{"formula": "germanium (Ge)", "case": "Sn_Ge-N_Ge complex, at the measured lattice, charge +1, atom: Ge with 1 N at 2.09 Å and 3 Ge at 2.49 to 2.52 Å, 2.1 Å from the defect", "xc": "r²SCAN", "ground-state Bader charge of Ge [e]": 0.37, "change in Ge Bader charge relative to the perfect crystal [e]": 0.37}